First-principles data

TaWSe₂S₂, 2D sheet by DFT (LDA) → density of electronic states g(E) within roughly 0.2 eV on either side of the Fermi level 0.481 states/eV per atom